## hexagonal Au1 In2 Sn1 in P-6m2, at the lattice parameters of AuAg2Sn
DFT (r2SCAN) results
mean distance to the nearest neighbour: 2.877 Å
mean distance from the In site to its 12 nearest neighbours: 3.025 Å

## cubic boron arsenide (BAs) in F-43m, at the lattice parameters of BP
DFT-PBEsol results
mean distance to the nearest neighbour: 1.957 Å
mean distance from the As site to its 4 nearest neighbours: 1.957 Å

## AuCu2In in P3m1, on the lattice of AuAg2In
DFT-PBEsol results
mean distance to the nearest neighbour: 2.707 Å
mean distance from the Cu site to its 12 nearest neighbours: 2.852 Å

## tetragonal Ga2 P3 Sb1 in I-4m2, at the lattice parameters of Ga2AlP3
DFT-PBEsol results
mean distance to the nearest neighbour: 2.319 Å
mean distance from the Sb site to its 4 nearest neighbours: 2.557 Å